First-principles data

crystal  space group  case  functional  average linear-response Hubbard U [eV]  mean extended Hubbard parameter V for metal–ligand pairs (linear response) [eV]  d-orbital contribution to the valence band maximum from PBEsol+U+V [%]
Fe2O(PO4)  C2/c  element: Fe  PBEsol+U+V  6.89  1.12  30
La2FeVO6  P21/c  element: V  PBEsol+U+V  6.15  0.99  41